r2SCAN+U predicts that B2Ni3O6 (space group P6/m) (spin-unpolarized) has a density of 2.82 g/cm³.

Boltzmann equation in PET-MAD, on a structure that the potential relaxed and DFT didn't predicts that ordered Ga0.25Al0.75N (space group P-43m) (temperature: 300, grain: 20) has a share of the lattice thermal conductivity that is tunnelling between modes at 300 K by the Boltzmann equation in a learned potential of 0.80 %, a share of the heat-carrying phonons' scattering that is by four-phonon collisions at 300 K by the Boltzmann equation in a learned potential of 1.8 %, a free path beyond which half of the heat is carried at 300 K by the Boltzmann equation in a learned potential of 218.9 nm, a lattice thermal conductivity along a at 300 K by the Boltzmann equation in a learned potential of 119.57 W/(m K), a lattice thermal conductivity along b at 300 K by the Boltzmann equation in a learned potential of 119.57 W/(m K) and a lattice thermal conductivity along c at 300 K by the Boltzmann equation in a learned potential of 119.57 W/(m K).

r2SCAN meta-GGA predicts that Ba5Cu4Pd4 (space group Immm) has a resistivity at 300 K of a square wire 8 nm wide in r2SCAN, with any correction for spin-orbit coupling of 34.3 μΩ cm, a Drude lifetime of the electrons at 300 K in r2SCAN, with any correction for spin-orbit coupling of 22.3 fs, a phonon-limited resistivity at 77 K by Ziman's formula in r2SCAN, with any correction for spin-orbit coupling of 6.23 μΩ cm, a plasma energy in r2SCAN of 2.73 eV, a rise of the phonon-limited resistivity with temperature at 300 K in r2SCAN, with any correction for spin-orbit coupling of 0.343 % per K and a ratio of the highest to the lowest resistivity by direction in r2SCAN, with any correction for spin-orbit coupling of 2.35.

r2SCAN+U predicts that O8RbScTiV2 (space group Cm) (remark: the magnetic order is undecided) has a magnetic moment of 0.15 μB per atom.